With r2SCAN+rVV10, we obtain for Pnma PtSi(100) on Fd-3m ZnRh2O4(111) (remark: this method failed a lab check: work of separation) an interfacial work of separation of 3.50 J m⁻².
With r2SCAN+rVV10 with HSE06 band edges, we obtain for the TaNi2(001)/hexagonal MoS2(0001) contact (remark: this method failed a lab check: a barrier's change between two metals on one substrate) a Schottky barrier height for electrons of 0.648 eV and a Schottky barrier height for holes of 0.798 eV.